At the rev-vdW-DF2 with HSE06 band edges level, substitutional Ca on the Y site in Al₅O₁₂Y₃ garnet (atoms exchanged with reservoirs of the pure elements) (remark: not checked against measurements) shows a formation energy (EF = Eg/2) of 2.25 eV and an equilibrium charge state for a mid-gap Fermi level of -1 e.
According to rev-vdW-DF2 with HSE06 band edges, substitutional Sb on the Mg site in MgO₂Zn (space group Pmc2₁) (atomically ordered alloy, each species in equilibrium with its pure elemental phase) (remark: not checked against measurements) has a formation energy (EF = Eg/2) of 4.02 eV and an equilibrium charge state for a mid-gap Fermi level of 1 e.
At the HSE06 level, substitutional Mn on the Zr site in antiferroelectric O₃PbZr (atoms exchanged with reservoirs of the pure elements) (remark: a hybrid suits this metal reservoir poorly; not checked against measurements) shows a formation energy (EF = Eg/2) of 5.12 eV, an equilibrium charge state for a mid-gap Fermi level of -1 e, a defect formation energy ΔHD,q (q = 0, EF = EV) of 5.89 eV, a defect formation energy ΔHD,q (q = -1, EF = EV) of 7.08 eV and a defect formation energy ΔHD,q (q = -2, EF = EV) of 9.05 eV.
At the r2SCAN+rVV10 with HSE06 band edges level, a Cu interstitial defect in AlGaSb₂ (space group P-4m2) (atomically ordered alloy, each species in equilibrium with its pure elemental phase) (remark: a lower state may be missing; not checked against measurements) shows a formation energy (EF = Eg/2) of 1.31 eV and an equilibrium charge state for a mid-gap Fermi level of 1 e.
At the rev-vdW-DF2 with HSE06 band edges level, substitutional Er on the Al site in AlSb (space group F-43m) (atoms exchanged with reservoirs of the pure elements) (remark: the guest's 4f shell is frozen; not checked against measurements) shows a formation energy (EF = Eg/2) of 0.20 eV and an equilibrium charge state for a mid-gap Fermi level of 0.00 e.
According to rev-vdW-DF2 with HSE06 band edges, interstitial Ar in cubic BAs (space group F-43m) (with the pure elements as reservoirs) (remark: a lower state may be missing; not converged with the cell's size; not checked against measurements) has a formation energy (EF = Eg/2) of 10.62 eV and an equilibrium charge state for a mid-gap Fermi level of 0.00 e.
At the HSE06 level, a Pd interstitial defect in stibnite S₃Sb₂ (atoms exchanged with reservoirs of the pure elements) (remark: a lower state may be missing; a hybrid suits this metal reservoir poorly; not checked against measurements) shows a formation energy (EF = Eg/2) of 0.23 eV, an equilibrium charge state for a mid-gap Fermi level of 0.00 e, a defect formation energy ΔHD,q (q = +4, EF = EV) of -1.77 eV, a defect formation energy ΔHD,q (q = +2, EF = EV) of -1.26 eV, a defect formation energy ΔHD,q (q = 0, EF = EV) of 0.23 eV and a defect formation energy ΔHD,q (q = -2, EF = EV) of 2.65 eV.
According to rev-vdW-DF2 with HSE06 band edges, Au on Al's site in InAl3As4 (space group P-43m) (an ordered alloy, with the pure elements as reservoirs) (remark: not checked against measurements) has a formation energy (EF = Eg/2) of 2.37 eV and an equilibrium charge state for a mid-gap Fermi level of -1 e.
At the r2SCAN with HSE06 band edges level, substitutional Nb on the Ga site in CuAu-ordered AlAs₂Ga (space group P-4m2) (atomically ordered alloy, each species in equilibrium with its pure elemental phase) (remark: not checked against measurements) shows a formation energy (EF = Eg/2) of 1.73 eV and an equilibrium charge state for a mid-gap Fermi level of 0.00 e.
According to r2SCAN with HSE06 band edges, Sn on Ta's site in Aurivillius-phase SrBi2Ta2O9 (space group Cmc21) (with the pure elements as reservoirs) (remark: not checked against measurements) has a formation energy (EF = Eg/2) of 5.67 eV and an equilibrium charge state for a mid-gap Fermi level of -1 e.
According to rev-vdW-DF2 with HSE06 band edges, Mn on Al's site in Al4Sb3As (space group P-43m) (an ordered alloy, with the pure elements as reservoirs) (remark: not checked against measurements) has a formation energy (EF = Eg/2) of 1.42 eV and an equilibrium charge state for a mid-gap Fermi level of -1 e.